Calculated properties

2H-CuScO<sub>2</sub>; PBEsol (remark: without LO-TO splitting); highest zone-center phonon 740 cm⁻¹
trigonal C1 Ta1 W1 [P3m1]; PBEsol (remark: without LO-TO splitting); highest zone-center phonon 682 cm⁻¹